Calculated properties

formula & space group & system & functional & remark & average carrier speed at the Fermi level [×10⁵ m/s] \\
\hline
In1 Mg3 & P6₃/mmc, no. 194 & r2SCAN structure & LAK & - & 10.6 \\
Ru2 Si2 Y1 & I4/mmm, no. 139 & r2SCAN structure & HSE06 & - & 6.89 \\
CaZnSn & P63mc & r2SCAN structure & r2SCAN + SOC & - & 5.56 \\
B2 CaCd & Pm-3m, no. 221 & r2SCAN structure & HSE06 & - & 10.4 \\
B20 rhodium monosilicide & P2₁3, no. 198 & r2SCAN structure & r2SCAN + SOC & - & 3.30 \\
Ga3 Rh1 & P4₂/mnm, no. 136 & r2SCAN structure & PBEsol & - & 3.66 \\
Y3PbC & Pm-3m & r2SCAN structure & r2SCAN + SOC & - & 4.54 \\
V3CAs & Cmcm & r2SCAN structure, axes a < c < b & PBEsol & - & 2.84 \\
Ba1 Ga2 Pt2 & P2₁/c, no. 14 & r2SCAN structure, axes b < c < a & PBEsol & - & 4.01 \\
B2 La1 Rh3 & P6/mmm, no. 191 & r2SCAN structure & HSE06 & - & 6.61 \\
TiP-type HfAs & - & r2SCAN structure & r2SCAN + SOC & - & 4.89 \\
Lu8 Te1 & P-62m, no. 189 & r2SCAN structure & LAK & - & 3.51 \\
Y2CuGe6 & Amm2 & r2SCAN structure, axes b < a < c & PBEsol & - & 7.31 \\
Ru2Al3 & I4/mmm & r2SCAN structure & PBEsol & - & 6.31 \\
Ba1 Pb1 Zn1 & P6₃/mmc, no. 194 & r2SCAN structure & LAK & - & 4.28 \\
A15 Nb₃Rh & - & r2SCAN structure & HSE06 & - & 6.00 \\
C1 Mo3 Re2 & P4₁32, no. 213 & r2SCAN structure & HSE06 & - & 2.42 \\
L10 PdCd & - & r2SCAN structure & r2SCAN & - & 12.4 \\
Au1 Ge1 Y1 & P6₃mc, no. 186 & r2SCAN structure & r2SCAN & - & 3.94 \\
MgZn2-type KAg₂ & - & r2SCAN structure & PBEsol & - & 8.62 \\
L21 Ni₂TiIn & - & r2SCAN structure & r2SCAN & the lattice has imaginary phonons at 295 K in one or more functionals & 3.26 \\
L21 Ni₂HfAl & - & r2SCAN structure & LAK & - & 4.20 \\
α-Al₃Y & - & r2SCAN structure & PBEsol & - & 6.57 \\
La1 Ni2 Si2 & I4/mmm, no. 139 & r2SCAN structure & r2SCAN & - & 5.05 \\